1. amorphous InGaZnO_x (In/Ga/Zn molar ratio 1/1/2), O atom (bonded to 2 In and 2 Zn; 3.01 Å from the defect) at an O vacancy (charge +2; the missing O was bonded to 2 In and 2 Zn; nearest metals Zn at 1.7 Å, In at 2.6 Å, Ga at 3.0 Å, Zn at 3.1 Å and Zn at 3.2 Å): LAK on r2SCAN geometries (remark: such values missed their lab check; a learned potential made the glass; includes a lasting rearrangement of the glass) ¹⁷O QCC (C_Q) -1.67 MHz
2. amorphous InGaZnO_x (In/Ga/Zn molar ratio 1/4/1), O atom (bonded to 4 Ga; 3.57 Å from the defect) at interstitial H (charge -1; as a hydroxyl; nearest metals Ga at 2.4 Å, Ga at 2.4 Å, Ga at 2.4 Å, Ga at 2.5 Å and Ga at 2.8 Å): HSE06 on r2SCAN geometries (remark: such values missed their lab check; a learned potential made the glass; it may ionize in a larger cell; metals trap two of the electrons, and in HSE06 such forms are almost never as stable as charge +1) ¹⁷O QCC (C_Q) 3.71 MHz
3. amorphous InGaZnO4 of low density (5.24 g/cm³), O atom (bonded to 1 Ga and 2 Zn; 2.85 Å from the defect) at interstitial H (charge -1; as a hydroxyl; nearest metals Zn at 2.4 Å, Zn at 2.4 Å, Ga at 2.7 Å, In at 3.0 Å and Zn at 3.4 Å): LAK on r2SCAN geometries (remark: such values missed their lab check; a learned potential made the glass; metals trap two of the electrons, and in HSE06 such forms are almost never as stable as charge +1; includes a lasting rearrangement of the glass) ¹⁷O QCC (C_Q) 4.87 MHz
4. amorphous InGaZnO_x (In/Ga/Zn molar ratio 2/1/1), O atom (bonded to 1 In and 3 Zn; 2.79 Å from the defect) at an O vacancy holding two H (charge +2; as one H on metal and a hydroxyl; the missing O was bonded to 1 In, 1 Ga and 1 Zn; nearest metals Ga at 1.8 Å, Zn at 2.1 Å, In at 2.1 Å, Ga at 3.0 Å and Zn at 3.6 Å): HSE06 on r2SCAN geometries (remark: such values missed their lab check; a learned potential made the glass; includes a lasting rearrangement of the glass) ¹⁷O QCC (C_Q) 2.47 MHz
5. amorphous ternary oxide containing indium and gallium in a mole ratio of 2 to 1, O atom (bonded to 3 In at 2.08 to 2.10 Å), quenched, defect-free, sample ID 1: DFT (r2SCAN) (remark: such values missed their lab check; a learned potential made the glass) ¹⁷O QCC (C_Q) 5.03 MHz, EFG asymmetry parameter η 0.23
6. amorphous In-Zn oxide (In:Zn = 1:1), O atom (bonded to 2 In and 2 Zn; 3.19 Å from the defect) at an O vacancy (charge 0; the missing O was bonded to 2 In and 3 Zn; nearest metals Zn at 1.7 Å, In at 2.0 Å, Zn at 2.2 Å, Zn at 2.6 Å and In at 2.6 Å): DFT (r2SCAN) (remark: such values missed their lab check; a learned potential made the glass) ¹⁷O QCC (C_Q) -2.35 MHz, EFG asymmetry parameter η 0.41
7. amorphous InGaZnO_x (In/Ga/Zn molar ratio 1/2/1), O atom (bonded to 3 In and 1 Zn; 2.69 Å from the defect) at interstitial H (charge -1; as a hydroxyl; nearest metals Ga at 2.3 Å, In at 2.5 Å, Ga at 2.6 Å, In at 2.8 Å and Ga at 2.9 Å): LAK on r2SCAN geometries (remark: such values missed their lab check; a learned potential made the glass; it may ionize in a larger cell; metals trap two of the electrons, and in HSE06 such forms are almost never as stable as charge +1; includes a lasting rearrangement of the glass) ¹⁷O QCC (C_Q) 2.16 MHz
8. amorphous InGaZnO_x (In/Ga/Zn molar ratio 4/2/3), O atom (bonded to 4 In; 3.04 Å from the defect) at an O vacancy holding one H (charge -1; as H on metal; the missing O was bonded to 1 In, 1 Ga and 1 Zn; nearest metals Ga at 1.4 Å, In at 1.8 Å, Zn at 2.2 Å, In at 3.2 Å and Zn at 3.3 Å): DFT (r2SCAN) (remark: such values missed their lab check; a learned potential made the glass; it may ionize in a larger cell; metals trap two of the electrons, and in HSE06 such forms are almost never as stable as charge +1) ¹⁷O QCC (C_Q) -2.74 MHz, EFG asymmetry parameter η 0.14
9. amorphous ternary oxide containing indium and gallium in a mole ratio of 1 to 5, O atom (bonded to 3 Ga; 3.24 Å from the defect) at an O vacancy (charge +2; the missing O was bonded to 3 Ga; nearest metals Ga at 2.0 Å, Ga at 2.1 Å, Ga at 2.5 Å, In at 3.0 Å and Ga at 3.3 Å): LAK on r2SCAN geometries (remark: such values missed their lab check; a learned potential made the glass) ¹⁷O QCC (C_Q) 5.85 MHz
10. amorphous In2O3, O atom (bonded to 4 In; 3.01 Å from the defect) at interstitial H (charge -1; as H on metal; nearest metals In at 1.8 Å, In at 2.0 Å, In at 3.1 Å, In at 3.4 Å and In at 3.4 Å): HSE06 on r2SCAN geometries (remark: such values missed their lab check; a learned potential made the glass; usually not the lowest form at this charge; includes a lasting rearrangement of the glass) ¹⁷O QCC (C_Q) -2.18 MHz
11. amorphous In-Ga oxide (In:Ga = 1:1), O atom (bonded to 1 In and 2 Ga; 3.10 Å from the defect) at an O vacancy holding one H (charge -1; as H on metal; the missing O was bonded to 3 In and 1 Ga; nearest metals In at 2.0 Å, Ga at 2.1 Å, In at 2.2 Å, In at 2.4 Å and Ga at 3.2 Å): DFT (r2SCAN) (remark: such values missed their lab check; a learned potential made the glass; it may ionize in a larger cell; metals trap two of the electrons, and in HSE06 such forms are almost never as stable as charge +1) ¹⁷O QCC (C_Q) 5.73 MHz, EFG asymmetry parameter η 0.01
12. amorphous InGaZnO_x (In/Ga/Zn molar ratio 2/1/3), O atom (bonded to 3 In and 1 Zn; 3.30 Å from the defect) at an O vacancy (charge 0; the missing O was bonded to 1 In and 2 Zn; nearest metals In at 1.2 Å, Zn at 2.3 Å, Zn at 2.4 Å, In at 3.0 Å and Zn at 3.1 Å): HSE06 on r2SCAN geometries (remark: such values missed their lab check; a learned potential made the glass; includes a lasting rearrangement of the glass) ¹⁷O QCC (C_Q) 5.53 MHz
13. amorphous In-Ga oxide (In:Ga = 3:1), O atom (bonded to 3 In and 1 Ga; 3.53 Å from the defect) at an O vacancy (charge 0; the missing O was bonded to 3 In and 1 Ga; nearest metals Ga at 1.6 Å, In at 1.9 Å, In at 2.4 Å, In at 2.5 Å and In at 3.7 Å): DFT (r2SCAN) (remark: such values missed their lab check; a learned potential made the glass) ¹⁷O QCC (C_Q) 1.99 MHz, EFG asymmetry parameter η 0.82
14. amorphous ternary oxide containing indium and zinc in a mole ratio of 1 to 3, O atom (bonded to 3 In and 2 Zn; to 3 In and 1 Zn without the defect; 3.35 Å from the defect) at an O vacancy (charge 0; the missing O was bonded to 2 In and 2 Zn; nearest metals In at 1.7 Å, Zn at 2.3 Å, In at 2.5 Å, Zn at 2.6 Å and Zn at 3.1 Å): DFT (r2SCAN) (remark: such values missed their lab check; a learned potential made the glass; it may ionize in a larger cell; includes a lasting rearrangement of the glass) ¹⁷O QCC (C_Q) 4.64 MHz, EFG asymmetry parameter η 0.29
15. amorphous In-Ga-Zn oxide (In:Ga:Zn = 2:2:1), O atom (bonded to 2 In, 1 Ga and 1 Zn at 1.96 to 2.19 Å), defect-free, quenched sample 5: DFT (r2SCAN) (remark: such values missed their lab check; a learned potential made the glass) ¹⁷O QCC (C_Q) 4.61 MHz, EFG asymmetry parameter η 0.75
16. amorphous In-Ga-Zn oxide (In:Ga:Zn = 3:2:1), O atom (bonded to 3 In; 3.57 Å from the defect) at an O vacancy holding two H (charge +2; as one H on metal and a hydroxyl; the missing O was bonded to 2 In, 1 Ga and 1 Zn; nearest metals Ga at 1.9 Å, Zn at 2.4 Å, In at 2.7 Å, In at 3.0 Å and In at 3.7 Å): DFT (r2SCAN) (remark: such values missed their lab check; a learned potential made the glass) ¹⁷O QCC (C_Q) 4.46 MHz, EFG asymmetry parameter η 0.27